Computed values

Q: What does PET-OMat-S (machine-learned potential) give for LiRuIn2 in Fm-3m?
A: The min. optical phonon freq. at Γ (imag. as negative) is 134.8 1/cm.

Q: What does SevenNet-l3i5 (machine-learned potential) give for La2LuAlO6 in R-3?
A: The min. optical phonon freq. at Γ (imag. as negative) is 65.67 1/cm.

Task: estimate the DFT-PBE result for AlIn2YN4 in I4/mmm (external pressure of 8 GPa).
Answer: min. optical phonon freq. at Γ (imag. as negative) -280.9 1/cm

Task: estimate the SevenNet-l3i5 (machine-learned potential) result for Zn2Ca5O7 in C2/m.
Answer: min. optical phonon freq. at Γ (imag. as negative) -143.0 1/cm